## rutile GeO2 (P42/mnm), (100) surface, 4.4 Å film
HSE03 results
VBM depth below vacuum: 9.7 eV

## Sn2SSe (Amm2), sheet, 3 layers
r2SCAN+rVV10 results
remark: doubtful
VBM depth below vacuum: 4.5 eV